Relaxed structures from a DFT study of C2H5 adsorbed on Ru(0001) precovered with 1.3 hfac per nm²

They can include metastable forms and reference structures, such as a clean host or a free molecule. Learned potentials proposed many of the starting structures, and made any amorphous part.

A slab (C12F12H7O4Ru100), relaxed in rev-vdW-DF2 with the first 50 atoms held:
135
Lattice="13.5531 0 0 -6.7765 11.7373 0 0 0 25" pbc="T T F"
Ru 0 1.565 6
Ru 2.711 1.565 6
Ru 5.421 1.565 6
Ru 8.132 1.565 6
Ru 10.842 1.565 6
Ru -1.355 3.912 6
Ru 1.355 3.912 6
Ru 4.066 3.912 6
Ru 6.777 3.912 6
Ru 9.487 3.912 6
Ru -2.711 6.26 6
Ru 0 6.26 6
Ru 2.711 6.26 6
Ru 5.421 6.26 6
Ru 8.132 6.26 6
Ru -4.066 8.607 6
Ru -1.355 8.607 6
Ru 1.355 8.607 6
Ru 4.066 8.607 6
Ru 6.776 8.607 6
Ru -5.421 10.955 6
Ru -2.711 10.955 6
Ru 0 10.955 6
Ru 2.711 10.955 6
Ru 5.421 10.955 6
Ru 1.355 0.782 8.138
Ru 4.066 0.782 8.138
Ru 6.777 0.782 8.138
Ru 9.487 0.782 8.138
Ru 12.198 0.782 8.138
Ru 0 3.13 8.138
Ru 2.711 3.13 8.138
Ru 5.421 3.13 8.138
Ru 8.132 3.13 8.138
Ru 10.843 3.13 8.138
Ru -1.355 5.477 8.138
Ru 1.355 5.477 8.138
Ru 4.066 5.477 8.138
Ru 6.777 5.477 8.138
Ru 9.487 5.477 8.138
Ru -2.711 7.825 8.138
Ru 0 7.825 8.138
Ru 2.711 7.825 8.138
Ru 5.421 7.825 8.138
Ru 8.132 7.825 8.138
Ru -4.066 10.172 8.138
Ru -1.355 10.172 8.138
Ru 1.355 10.172 8.138
Ru 4.066 10.172 8.138
Ru 6.777 10.172 8.138
Ru 5.431 6.24 10.244
Ru 0.01 1.563 10.28
Ru 2.711 1.571 10.254
Ru 5.413 1.552 10.287
Ru 8.142 1.555 10.281
Ru 10.836 1.565 10.272
Ru -1.354 3.916 10.278
Ru 1.347 3.915 10.272
Ru 4.068 3.907 10.278
Ru 6.779 3.9 10.31
Ru 9.49 3.907 10.283
Ru -2.707 6.266 10.284
Ru 0 6.261 10.27
Ru 2.71 6.254 10.282
Ru 8.124 6.261 10.279
Ru -4.077 8.59 10.298
Ru -1.352 8.601 10.283
Ru 1.343 8.611 10.279
Ru 4.048 8.614 10.255
Ru 6.786 8.609 10.252
Ru -5.4 10.94 10.255
Ru -2.716 10.931 10.252
Ru 0.001 10.95 10.276
Ru 2.714 10.955 10.277
Ru 5.418 10.954 10.267
Ru 6.777 0.75 12.325
Ru 12.196 0.815 12.326
Ru 8.14 3.101 12.348
Ru 10.883 3.152 12.318
Ru -1.345 5.487 12.332
Ru 1.36 5.535 12.329
Ru 4.045 5.524 12.32
Ru 9.536 5.479 12.329
Ru -2.682 7.833 12.339
Ru -0.007 7.835 12.349
Ru 2.686 7.823 12.329
Ru 5.382 7.823 12.293
Ru -4.054 10.141 12.322
Ru -1.348 10.16 12.336
Ru 1.344 10.154 12.329
Ru 6.735 10.2 12.329
Ru 4.077 0.745 12.378
Ru 1.361 0.761 12.365
Ru 9.48 0.795 12.379
Ru 0.045 3.145 12.361
Ru 5.355 3.11 12.356
Ru 2.704 3.22 12.45
Ru 6.777 5.49 12.367
Ru 4.129 10.158 12.376
Ru 8.125 7.818 12.498
O 1.262 2.882 14.119
O 4.112 2.881 14.118
O 5.507 9.877 14.062
O 7.047 5.735 14.348
C 5.695 8.482 14.281
C 1.373 1.525 14.367
C 3.99 1.522 14.368
H 8.223 2.977 14.381
C 2.679 0.897 14.458
C 9.309 1.011 14.503
C 7.729 6.882 14.52
C 7.148 8.191 14.487
H 8.486 0.365 14.845
H 9.996 3.075 14.783
H 10.241 0.614 14.933
F 12.599 1.147 14.896
C 9.091 2.453 14.909
F 9.71 5.626 14.975
H 7.707 8.975 15.012
H -4.094 11.663 14.956
F 6.272 1.37 15.089
F 3.471 8.418 15.174
C 0.34 1.047 15.379
C 4.984 1.051 15.421
C 8.934 6.672 15.43
C 4.763 8.037 15.406
F -3.811 7.749 15.537
F 4.761 6.701 15.588
F -1.835 11.449 15.611
F -6.256 11.499 15.742
H 8.764 2.565 15.961
F 0.367 1.801 16.497
F 4.744 1.639 16.615
F 5.123 8.608 16.588
F 8.54 6.33 16.674

A slab (C12F12H7O4Ru100), relaxed in rev-vdW-DF2 with the first 50 atoms held:
135
Lattice="13.5531 0 0 -6.7765 11.7373 0 0 0 25" pbc="T T F"
Ru 0 1.565 6
Ru 2.711 1.565 6
Ru 5.421 1.565 6
Ru 8.132 1.565 6
Ru 10.842 1.565 6
Ru -1.355 3.912 6
Ru 1.355 3.912 6
Ru 4.066 3.912 6
Ru 6.777 3.912 6
Ru 9.487 3.912 6
Ru -2.711 6.26 6
Ru 0 6.26 6
Ru 2.711 6.26 6
Ru 5.421 6.26 6
Ru 8.132 6.26 6
Ru -4.066 8.607 6
Ru -1.355 8.607 6
Ru 1.355 8.607 6
Ru 4.066 8.607 6
Ru 6.776 8.607 6
Ru -5.421 10.955 6
Ru -2.711 10.955 6
Ru 0 10.955 6
Ru 2.711 10.955 6
Ru 5.421 10.955 6
Ru 1.355 0.782 8.138
Ru 4.066 0.782 8.138
Ru 6.777 0.782 8.138
Ru 9.487 0.782 8.138
Ru 12.198 0.782 8.138
Ru 0 3.13 8.138
Ru 2.711 3.13 8.138
Ru 5.421 3.13 8.138
Ru 8.132 3.13 8.138
Ru 10.843 3.13 8.138
Ru -1.355 5.477 8.138
Ru 1.355 5.477 8.138
Ru 4.066 5.477 8.138
Ru 6.777 5.477 8.138
Ru 9.487 5.477 8.138
Ru -2.711 7.825 8.138
Ru 0 7.825 8.138
Ru 2.711 7.825 8.138
Ru 5.421 7.825 8.138
Ru 8.132 7.825 8.138
Ru -4.066 10.172 8.138
Ru -1.355 10.172 8.138
Ru 1.355 10.172 8.138
Ru 4.066 10.172 8.138
Ru 6.777 10.172 8.138
Ru 5.424 6.249 10.25
Ru -1.363 8.607 10.243
Ru 0.004 1.566 10.273
Ru 2.707 1.567 10.29
Ru 5.424 1.566 10.28
Ru 8.123 1.566 10.284
Ru 10.854 1.572 10.264
Ru -1.347 3.927 10.254
Ru 1.362 3.904 10.286
Ru 4.074 3.916 10.288
Ru 6.769 3.915 10.284
Ru 9.482 3.91 10.267
Ru -2.712 6.256 10.259
Ru 0.011 6.259 10.259
Ru 2.721 6.261 10.283
Ru 8.124 6.253 10.272
Ru -4.071 8.615 10.264
Ru 1.356 8.615 10.267
Ru 4.069 8.572 10.289
Ru 6.767 8.592 10.272
Ru -5.404 10.961 10.285
Ru -2.711 10.959 10.273
Ru -0.001 10.953 10.27
Ru 2.7 10.963 10.301
Ru 5.438 10.966 10.276
Ru 4.036 0.793 12.334
Ru 9.561 0.824 12.338
Ru 5.43 3.124 12.336
Ru 2.754 3.161 12.341
Ru 8.108 3.16 12.335
Ru -1.362 5.519 12.318
Ru 1.366 5.458 12.331
Ru 4.073 5.493 12.335
Ru 6.782 5.476 12.336
Ru 9.491 5.484 12.327
Ru -2.747 7.807 12.314
Ru 8.174 7.79 12.319
Ru 4.099 10.14 12.31
Ru 6.803 10.089 12.339
Ru -4.051 10.154 12.334
Ru 12.207 0.741 12.419
Ru 1.348 0.753 12.367
Ru 6.812 0.77 12.357
Ru 0.023 3.188 12.421
Ru 10.836 3.195 12.369
Ru -0.038 7.784 12.367
Ru 2.682 7.838 12.364
Ru 5.456 7.853 12.409
Ru -1.414 10.162 12.4
Ru 1.398 10.207 12.437
O 0.047 0.918 14.067
O 10.797 1 14.088
O 1.846 8.88 14.082
O 0.489 11.332 14.092
C 5.822 9.061 14.21
C 10.92 2.368 14.326
C 0.606 8.295 14.325
H 6.718 9.787 14.277
H 3.909 10.332 14.278
C -0.654 10.586 14.348
C -0.016 2.276 14.361
C -0.585 9.137 14.429
C -1.299 2.955 14.45
H 6.223 8.219 14.802
C 4.628 9.709 14.901
F 4.832 0.764 15.033
F 8.633 2.555 15.044
H -1.272 3.906 14.985
H -1.418 8.668 14.957
F 2.279 2.395 15.092
F 1.727 6.371 15.188
C 9.925 2.834 15.385
C 0.721 7.248 15.426
H 3.98 8.954 15.362
C -1.544 11.248 15.398
C 0.985 2.622 15.462
F 10.004 4.168 15.608
F -0.427 6.54 15.584
F -2.665 10.528 15.643
H 4.946 10.454 15.649
F 0.898 3.91 15.848
F 0.759 1.848 16.552
F 10.152 2.21 16.566
F 0.994 7.835 16.62
F -0.88 11.383 16.568

A slab (C12F12H7O4Ru100), relaxed in rev-vdW-DF2 with the first 50 atoms held:
135
Lattice="13.5531 0 0 -6.7765 11.7373 0 0 0 25" pbc="T T F"
Ru 0 1.565 6
Ru 2.711 1.565 6
Ru 5.421 1.565 6
Ru 8.132 1.565 6
Ru 10.842 1.565 6
Ru -1.355 3.912 6
Ru 1.355 3.912 6
Ru 4.066 3.912 6
Ru 6.777 3.912 6
Ru 9.487 3.912 6
Ru -2.711 6.26 6
Ru 0 6.26 6
Ru 2.711 6.26 6
Ru 5.421 6.26 6
Ru 8.132 6.26 6
Ru -4.066 8.607 6
Ru -1.355 8.607 6
Ru 1.355 8.607 6
Ru 4.066 8.607 6
Ru 6.776 8.607 6
Ru -5.421 10.955 6
Ru -2.711 10.955 6
Ru 0 10.955 6
Ru 2.711 10.955 6
Ru 5.421 10.955 6
Ru 1.355 0.782 8.138
Ru 4.066 0.782 8.138
Ru 6.777 0.782 8.138
Ru 9.487 0.782 8.138
Ru 12.198 0.782 8.138
Ru 0 3.13 8.138
Ru 2.711 3.13 8.138
Ru 5.421 3.13 8.138
Ru 8.132 3.13 8.138
Ru 10.843 3.13 8.138
Ru -1.355 5.477 8.138
Ru 1.355 5.477 8.138
Ru 4.066 5.477 8.138
Ru 6.777 5.477 8.138
Ru 9.487 5.477 8.138
Ru -2.711 7.825 8.138
Ru 0 7.825 8.138
Ru 2.711 7.825 8.138
Ru 5.421 7.825 8.138
Ru 8.132 7.825 8.138
Ru -4.066 10.172 8.138
Ru -1.355 10.172 8.138
Ru 1.355 10.172 8.138
Ru 4.066 10.172 8.138
Ru 6.777 10.172 8.138
Ru 5.413 1.564 10.247
Ru 10.839 1.543 10.286
Ru -0.001 1.553 10.275
Ru 2.702 1.57 10.272
Ru 8.134 1.574 10.272
Ru -1.346 3.915 10.279
Ru 1.368 3.916 10.281
Ru 4.066 3.917 10.275
Ru 6.775 3.906 10.267
Ru 9.479 3.917 10.281
Ru -2.692 6.264 10.261
Ru -0.002 6.259 10.271
Ru 2.71 6.257 10.292
Ru 5.422 6.259 10.263
Ru 8.12 6.256 10.274
Ru -4.069 8.611 10.269
Ru -1.347 8.618 10.253
Ru 1.36 8.6 10.279
Ru 4.077 8.598 10.284
Ru 6.761 8.605 10.281
Ru -5.417 10.955 10.277
Ru -2.718 10.951 10.265
Ru 0.013 10.955 10.269
Ru 2.71 10.963 10.294
Ru 5.432 10.957 10.266
Ru 1.361 0.786 12.335
Ru 4.03 0.764 12.317
Ru 12.214 0.801 12.332
Ru 0.015 3.062 12.323
Ru 2.712 3.117 12.337
Ru 10.897 3.084 12.306
Ru 4.045 5.493 12.333
Ru 6.817 5.451 12.34
Ru 9.568 5.508 12.325
Ru 2.727 7.825 12.329
Ru 8.148 7.817 12.316
Ru 1.338 10.147 12.328
Ru -4.044 10.182 12.329
Ru -1.365 10.213 12.321
Ru 4.049 10.186 12.344
Ru 6.737 0.747 12.38
Ru 9.473 0.822 12.372
Ru 5.364 3.123 12.4
Ru -1.351 5.396 12.447
Ru 1.345 5.451 12.365
Ru -2.717 7.89 12.38
Ru 0.025 7.889 12.421
Ru 5.434 7.882 12.391
Ru 6.786 10.142 12.37
Ru 8.189 3.18 12.452
O 8.647 1.861 14.084
O 7.272 4.305 14.091
O 0.039 5.615 14.064
O -2.771 5.662 14.085
C 5.805 9.034 14.22
C 7.407 1.272 14.333
C 6.129 3.555 14.342
C -2.658 7.029 14.328
H 6.682 9.785 14.3
H 3.989 10.407 14.323
C 6.209 2.106 14.431
C -0.039 6.974 14.356
C -1.334 7.636 14.447
H 6.222 8.195 14.806
C 4.6 9.651 14.918
H 5.38 1.635 14.963
F 4.835 5.472 15.021
F 8.592 7.227 15
H -1.317 8.586 14.986
F 2.236 7.03 15.142
F 1.753 11.096 15.223
H 3.89 8.886 15.256
C 7.518 0.237 15.446
C 5.239 4.216 15.392
C -3.666 7.489 15.377
C 0.941 7.319 15.472
F 4.121 3.499 15.641
F -3.589 8.819 15.618
F -0.403 11.262 15.6
F 0.898 8.625 15.809
H 4.901 10.274 15.779
F 7.781 0.833 16.636
F 5.904 4.364 16.56
F 0.664 6.599 16.585
F -3.48 6.848 16.55
